DFT results

[GLLB-SC] Zn₃SSe₂ [Cc, No. 9]: electron effective mass = 0.14 m₀
[HSE06] thallium(I) astatide (TlAt) [Fm3̄m, No. 225], (001) surface plane, thickness t = 10.5 Å: calculated smallest direct gap = 2.579 eV
[SevenNet-0 (machine-learned potential)] Pd₅Fe₃ [Cmmm, No. 65], neutral missing Fe atom (v_Fe) (next to 2 Fe and 10 Pd), Pd-rich limit, 32-atom supercell: formation energy E_f = 0.47 eV
[r2SCAN+D3(BJ)-ATM] Ga₂MgCa [P4/mmm, No. 123], Al substitutional on Mg (Al_Mg), 1/8 substitution: electronic density of states near the Fermi level (within about 0.4 eV) = 0.303 states/eV per atom
[r²SCAN] InRh₄Ca₂Sb₃ [C222, No. 21]: a = 6.167 Å, lattice constant b = 6.171 Å, unit-cell parameter c = 11.04 Å
[PBEsol] Ni₅Fe [P4/mmm, No. 123]: a = 2.455 Å, unit-cell parameter c = 10.46 Å, D_calc = 9.203 g/cm^3, average nearest-neighbor distance ⟨dNN⟩ = 2.448 Å, separation of the closest pair of atoms = 2.441 Å
[r²SCAN] NaSnF2Br [P21/m]: ΔEf = -2.21 eV per atom
[r²SCAN] Rb2OsO4 [I-42m], (101) surface, 5.1 Å film: surface energy γ = 0.13 J/m²
[PBEsol+D3(BJ)] Mg2LaZn4 [I4/mmm], (100) surface, 10.4 Å film: work function φ = 4.12 eV
[HSE06+D3(BJ)] HBiSe₂O₆ [Cmc2₁, No. 36]: calculated widest band gap in the vicinity of the Fermi level = 4.858 eV, calculated E_LUMO − E_HOMO = 4.858 eV
[PBEsol] NbHf₄N₅ [I4/m, No. 87]: bulk modulus K = 291 GPa
[LDA] MgLi₆Na₉ [R3m, No. 160], pair arrangement: intermediate: electronic density of states near the Fermi level (within about 0.4 eV) = 0.472 states/eV per atom
[r2SCAN+D3(BJ)] SnAu₂Ba₂ [Immm, No. 71], (100) surface plane, thickness t = 4.8 Å: surface energy γ = 0.68 J/m²
[WC] ScGeO [P4/nmm, No. 129], (100) surface plane, thickness t = 3.7 Å (remark: doubtful): electronic density of states near the Fermi level (within about 0.2 eV) = 0.489 states/eV per atom
[HISS] phi-In₂Ag [I4/mcm, No. 140], Ga substitutional on Ag (Ga_Ag), 1/8 substitution: electronic density of states near the Fermi level (within about 0.4 eV) = 0.310 states/eV per atom
[PBEsol] PdNiSr₄Ra₂O₁₀ [C2/m, No. 12]: average volume per atom = 14.9 A^3/atom
[r²SCAN] PtCo₄Fe₃ [I4/mmm, No. 139]: electronic density of states near the Fermi level (within about 0.4 eV) = 0.562 states/eV per atom, spin polarisation in the vicinity of the Fermi level = -56.86 %, largest local magnetic moment (spin contribution) = 3.171 μ_B
[PBEsol] Cu₅Ag₂ [I4/mmm, No. 139], (100) surface plane, thickness t = 5.5 Å: work function φ = 4.58 eV
[r²SCAN] WSeTe [Pmmn, No. 59], isolated sheet, layer number N = 1 (remark: doubtful: it includes the strain energy of another functional's geometry): ΔEf = -0.32 eV per atom
[r²SCAN] ordered Ta₁.₅Nb₁.₅Pt [R32, No. 155], (101̄0) surface plane, thickness t = 4.2 Å: surface energy γ = 2.73 J/m²
[PBEsol] HfNi₂Si [Pmma, No. 51], (001) surface plane, thickness t = 18.1 Å: work function φ = 4.12 eV
[HSE06+D3(BJ)] WNbS₃Se [Pm, No. 6], neutral missing Se atom (v_Se), 36-atom simulation cell, with respect to the elemental phases (remark: doubtful: it includes the strain energy of another functional's geometry): formation energy E_f = 3.19 eV
[MS1] Al₄PtGe [P4/mmm, No. 123], (101) surface plane, thickness t = 13.8 Å: electronic density of states near the Fermi level (within about 0.2 eV) = 0.208 states/eV per atom
[PBEsol] ZrYP₂ [R3̄m, No. 166]: electronic density of states near the Fermi level (within about 0.2 eV) = 0.381 states/eV per atom, ⟨vF⟩ = 6.361 10⁵ m/s
[PET-MAD-S 1.6 (machine-learned potential)] V₃Si₂ [P4/mbm, No. 127]: elastic stiffness coefficient c44 = 127.4 GPa, ν_VRH = 0.228, longitudinal sound speed in the polycrystalline material = 7.913 km/s, transverse sound velocity vt of the polycrystalline aggregate = 4.697 km/s, Debye temperature (elastic) = 658.2 K
[optB88-vdW] MoNb₄ [I4/m, No. 87], (110) surface plane, thickness t = 10.3 Å: electronic density of states near the Fermi level (within about 0.2 eV) = 1.083 states/eV per atom
[LDA] ordered MgZr₀.₅Ti₀.₅ [P4mm, No. 99], (110) surface plane, thickness t = 8.4 Å (remark: doubtful: it includes the strain energy of another functional's geometry): surface energy γ = 1.39 J/m²
[TASK] ordered Mg₀.₅Cd₀.₅S [R3m, No. 160], (112̄0) surface plane, thickness t = 6.1 Å: valence band maximum below the vacuum level = 6.21 eV
[SOGGA11] trizinc divanadate (Zn₃V₂O₈) [R3̄m, No. 166]: ΔEf = -1.55 eV per atom
[rMS-RPBEl] Cd6HgTe7 [R3m], neutral Cd vacancy (site 6 of 6), 42-atom cell: calculated widest band gap in the vicinity of the Fermi level = 0.396 eV, calculated E_LUMO − E_HOMO = 0.000 eV
[HSE06] CuGa2AsSe2 [Cmc21], (010) surface, 10.3 Å film: calculated smallest direct gap = 1.639 eV
[rVV10] Pt₃HfSe₈ [C2/m, No. 12], isolated sheet, layer number N = 1: ΔEf = -0.44 eV per atom